Calculated properties

Compound, System, Functional, Remark, Energy relative to 0.75 rock-salt MgO + 0.25 wurtzite ZnO [meV per formula unit]
"MgO/ZnO superlattice (rock salt, (110) orientation)", "alternating layers 3 and 1 cation planes thick, mechanically free", HSE06 on r²SCAN+rVV10 geometries, not checked against measurements, 61.9